DFT results

| Compound | Symmetry | System | Method | Remark | Result |
|---|---|---|---|---|---|
| GaAs(110), with one OH on each top Ga and one H on each top As | - | etch step *Ga + *OH + HCl(g) + H2O(g) → *Ga-Cl + H2O(g) + H2O(g) (HCl turning OH into H2O, with H2O as the proton's relay), 1.35 nm² cell | r2SCAN+rVV10 | the saddle covers only a later part of the step; the saddle may be that of another motion; the surface is metastable, as it has a lower form | zero-point vibrational energy correction to the reaction barrier from the path's starting geometry 0.01 eV; zero-point energy correction to the transition-state energy, relative to the separated reactants 0.22 eV |
| substrate-free HfO2 film with a thickness of 6 cation layers, cut parallel to the (001) plane of the polar Pca21 crystal | - | polar axis c, 1×2 cell, with 2 × (OH⁻ added on the positive face and H⁺ added on the negative face), doped with 2 N for O and 1 O vacancy per 52 Å² cell, dopants in the middle layers | one-shot HSE06 on r2SCAN+rVV10 orbitals and geometries | not checked against measurements; the doped film is only metastable; sensitive to the arrangement of H; the k-mesh can miss a band edge | ionization potential (IP) on the positive-polarization side 6.24 eV; ionization potential of the negatively polarized surface 5.48 eV; electron affinity χ of the positively poled surface 1.95 eV; depth of the conduction band minimum below the vacuum level of the negative polar face 1.19 eV; calculated electronic band gap (counting any surface states) 4.28 eV |
| Si | Fd-3m | ordered substitutional alloy with Se occupying 1/16 of the Si sites, neutral Si15Se supercell, space group R3m, uniaxial tension along [111], all other stress components relaxed | r2SCAN | the cell distorts with no load, and only one orientation of that was followed; a metastable form, as the cell has a lower one with no load | volumetric strain at a tensile strain of 15% 10.5 %; volumetric strain at a tensile strain of 16.3% 11.7 %; volumetric strain at a tensile strain of 17.5% 12.8 %; volumetric strain at a tensile strain of 18.1% 13.5 %; volumetric strain at a tensile strain of 18.8% 14.2 %; volumetric strain at a tensile strain of 20% 15.6 % |
| the gas-phase protolysis Pt(CH3)F(CO)2 + HF → PtF2(CO)2 + CH4 | - | - | PW6B95-D3(BJ)//ωB97X-D3(BJ) | the same calculation in ωB97M-V missed its lab check on transition metals' reaction enthalpies | ΔrH(298 K) -4.8 kJ/mol |
| MgO(100) after 11.4 per nm² O-to-2 F replacements on the bare surface | - | recoil ejection of MgF from the surface, MgF kicked as a unit along the outward surface normal, shared ligands included, bound by 4 Mg-F and 1 F-Mg bonds, Mg 0.45 Å below the topmost atom, 1.41 nm² supercell, T = 0 K, one 13.8 eV recoil trajectory | r2SCAN molecular dynamics | - | MgF displacement along the outward normal at t = 6.96 fs 0.540 Å; MgF displacement along the outward normal at t = 14.26 fs 1.07 Å; MgF displacement along the outward normal at t = 20.67 fs 1.51 Å; MgF displacement along the outward normal at t = 28.68 fs 2.01 Å; MgF displacement along the outward normal at t = 38.25 fs 2.53 Å; MgF displacement along the outward normal at t = 49.17 fs 3.06 Å |
| gaseous IrH(C2H5)I(PF3)3 | - | - | ωB97X-D3(BJ) | - | electric dipole magnitude 3.29 D |
| β-Si3N4(0001) with F and NH coverages of 6.0 and 6.0 nm⁻² | - | etch step (*N)2SiF2 + HF(g) + H2O(g) → (*N)SiF3 + *NH + H2O(g) (HF breaking the Si-N back bond, with H2O as the proton's relay; once the site has reacted with 1 HF; the site also has a dative bond to *NH2), 1.50 nm² surface cell | r2SCAN+rVV10 | charges from the smooth valence density | Bader charge of the reacting N atom at the transition state -2.19 e; Bader charge of the reacting Si atom at the transition state 3.17 e; Bader charge of the reacting F atom at the transition state -0.79 e; Bader charge of the reacting O atom at the transition state -1.35 e |
| α-quartz SiO2(0001) with 9.7 geminal silanols per nm², after adding 5.6 HF per nm² | - | one impact of a neutral 25 eV Ar atom, incident along the normal, aimed at a point 0.1 Å from the highest Si atom, on a line that passes 0.63 Å from O 3.1 Å above the top and 0.63 Å from H 2.6 Å above the top, slab at 0 K | r2SCAN molecular dynamics | not checked against measurements; a longer run might end differently; one trajectory, not a mean | post-relaxation number of broken bonds between the remaining slab atoms 3; newly formed bond count in the slab among the atoms that remain, after relaxation 3 |
| borophosphosilicate glass (BPSG) with 3 B and 2 P atoms per 14 Si atoms (Si28B6P4O75 cell) | - | reaction P-O + HBr → P-Br + H-O of one molecule with one P-O bond, at a 1.58 Å scissile bond chosen as representative, where the attacked phosphorus has 4 O ligands and the leaving oxygen binds 1 B and 1 P at 140° to the bond | r2SCAN+rVV10 | not checked against measurements; the glass is a bond-switching model | ΔE(free molecule + empty glass → pre-reaction complex) -0.42 eV |
| amorphous oxide with a metal composition of In:Ga:Zn = 5:1:3 | - | O atom (bonded to 1 Ga and 3 Zn; 2.92 Å from the defect) at interstitial H (charge -1; as H on metal; nearest metals Zn at 1.7 Å, Zn at 1.9 Å, In at 2.3 Å, Ga at 2.4 Å and Zn at 3.1 Å) | HSE06 on r2SCAN geometries | such values missed their lab check; a learned potential made the glass; usually not the lowest form at this charge; the sign means little, as η is near 1 | nuclear quadrupole coupling constant C_Q of ¹⁷O 1.62 MHz |
| tetragonal (P42/nmc) Hf0.5Zr0.5O2 with La on 6.25% of the cation sites and W on 3.12% of the cation sites | - | stress-free, one quasi-random Zr15Hf14La2WO64 cell | HSE06 | not checked against measurements; the tetragonal cell is distorted, and is tetragonal only on average | calculated electronic band gap (counting any defect levels) 4.51 eV |
| monoclinic ZrO2 | P21/c | Si on Zr's site next to interstitial O, charge -1, spin 1/2, about C1 symmetry | DD-PBE0 on HSE06 geometries | this charge is never the stable one | spin population summed over all O atoms 1.01 electrons; spin population summed over all Si atoms 0.01 electrons; spin population summed over all Zr atoms -0.02 electrons |
| a regular Hf-O bond near the interface of orthorhombic HfO2(100) on amorphous SiO2 | - | 0.6 Å into the orthorhombic HfO2 from interface 1, total charge 0, reaction: Hf-O + H2 → Hf-H + H-O | HSE06 | one path at one site in one model; not checked against measurements | forward barrier height 1.59 eV; reverse activation energy 0.88 eV; energy difference between final and initial states, E_f − Ei 0.71 eV |
| polar orthorhombic (Pca21) ZrO2 with Lu on 6.25% of the cation sites and compensating vacancies on 1.56% of the O sites | - | (111) film at +2% biaxial strain, one quasi-random Zr30Lu2O63 cell, uniform polarization reversal with oxygen crossing the cation planes, through Pbcm | PBEsol | the same calculation in r2SCAN+rVV10 missed its lab check; real films switch at far lower fields | forward intrinsic coercive field (maximum-slope estimate from the switching path) 17.4 MV/cm; intrinsic switching field from the maximum slope of the energy path, backward 16.4 MV/cm |
| bare Co(0001) | - | C atom (bonded to H, 2 C and Mo, and to Co of the surface) of intact adsorbed Mo(C6H6)2, coverage 1.19 per nm² | r2SCAN ΔSCF on r2SCAN+rVV10 geometries | not checked against measurements; partly dissociated, with a bond stretched by over 18% | core-level C 1s binding-energy shift (relative to C bonded to H, 2 C and Mo in gaseous Mo(C6H6)2, after adding the adsorbate-free surface's work function) -0.82 eV; initial-state part of the C 1s shift (relative to C bonded to H, 2 C and Mo in gaseous Mo(C6H6)2, after adding the adsorbate-free surface's work function) 1.58 eV; final-state (screening) part of the C 1s shift (relative to C bonded to H, 2 C and Mo in gaseous Mo(C6H6)2, after adding the adsorbate-free surface's work function) -2.40 eV |
| gas-phase reaction HfCpCl3 + SiCl(OSiH3)3 → HfCl4 + Si(OSiH3)3(cyclo[CHCHCHCHCH]) | - | second reactant: a molecular model of a chloride; surface modeled: silica | transition-state theory with Eckart tunneling on PW6B95-D3(BJ)//ωB97X-D3(BJ) | not checked against measurements | log10 of the high-pressure-limit rate constant (cm³ molecule⁻¹ s⁻¹) at 100 °C -43.6; log10 of the high-pressure-limit rate constant (cm³ molecule⁻¹ s⁻¹) at 200 °C -38.1; log10 of the high-pressure-limit rate constant (cm³ molecule⁻¹ s⁻¹) at 300 °C -34.5; log10 of the high-pressure-limit rate constant (cm³ molecule⁻¹ s⁻¹) at 400 °C -31.9 |
| ordered Hf0.5Zr0.5O2 | Pc | tantalum atom occupying a hafnium lattice site adjacent to a lanthanum atom occupying a hafnium lattice site, polar orthorhombic phase, Hf and Zr in alternate (001) planes, charge -1, spin 1/2, about C1 symmetry, nucleus: La with 8 O at 2.22 to 2.96 Å, part of the defect, 3.79 Å from the atom with the most spin | r2SCAN on HSE06 geometries | - | spin density integrated over the atom's Voronoi cell 0.007 electrons |
| amorphous indium-gallium oxide (1:2 In:Ga) | - | O atom (bonded to 2 In and 1 Ga; 3.72 Å from the defect) at an O vacancy (charge 0; the missing O was bonded to 1 In and 2 Ga; nearest metals In at 1.7 Å, Ga at 1.8 Å, Ga at 2.8 Å, Ga at 3.1 Å and In at 3.3 Å) | LAK on r2SCAN geometries | such values missed their lab check; a learned potential made the glass; includes a lasting rearrangement of the glass | nuclear quadrupole coupling constant C_Q of ¹⁷O 5.39 MHz |
| 4H-SiC | P63mc | F on C's site next to P on C's site, 4H polytype, charge +1, spin 1/2, on the quasi-cubic site of C and the quasi-cubic site of C, about C1 symmetry, nucleus: F with 1 Si at 1.63 Å, part of the defect, 2.23 Å from the atom with the most spin | HSE06 | in a test radical the isotropic part was over 25% off the all-electron value | ¹⁹F isotropic hfc constant 530 MHz; ¹⁹F dipolar hyperfine coupling T (A∥ = A_iso + 2T) 51.5 MHz |
| pristine Al(111) | - | ordered monolayer of the alkyne C14H26 (R-C≡CH → RCC* + ½ H2, R = dodecyl), Γ = 3.63 molecules nm⁻², 1/cell | BEEF-vdW on rev-vdW-DF2 geometries | this kind of calculation missed its lab check; such changes were mostly too negative; a thicker slab binds a little more weakly | work function shift ΔΦ on coating -1.15 eV |
| bare Pd(111) | - | Al atom (in C2H5Al; bonded to C, and to 3 Pd of the surface) of reacted AlEt3 (split into C2H5Al (on Pd) and 2 × C2H5 (on Pd)), coverage 0.95 per nm² | r2SCAN ΔSCF on r2SCAN+rVV10 geometries | its lab check passed, but had no case like this; its calibration, in a metal, may not carry over; other products may be lower | Al 2p3/2 core-level binding energy relative to EF (calibrated against one experimental peak) 72.22 eV |
| short-circuited CoSi2(001)/Hf0.5Zr0.5O2(001)/CoSi2(001) capacitor with a ferroelectric Pca2_1 film and Si-terminated electrodes | - | single-domain ordered alloy with 8 cation layers, abrupt contacts to fluorite-type CoSi2 strained to the film's lattice, zero of polarization at cubic fluorite | PBEsol on r2SCAN+rVV10 geometries | not checked against measurements; the electrode is strained by up to 5.1% | E⊥ in the film (normal to the film plane, negative if opposing P) -0.1 MV/cm |
| amorphous In-Ga-Zn oxide (In:Ga:Zn = 2:3:1) | - | Zn atom (bonded to 4 O; 3.28 Å from the defect) at an O vacancy holding one H (charge +1; as H on metal; the missing O was bonded to 2 Ga and 1 Zn; nearest metals Ga at 1.7 Å, Ga at 1.7 Å, Zn at 2.6 Å, Ga at 3.5 Å and Zn at 3.5 Å) | LAK on r2SCAN geometries | such values missed their lab check; a learned potential made the glass; includes a lasting rearrangement of the glass | zinc-67 quadrupolar coupling C_Q 14.7 MHz |
| Dy2O3 | Ia-3 | interstitial boron atom | r2SCAN | this charge state isn't settled | Bader charge on B for defect charge state q = -2 -0.59 e |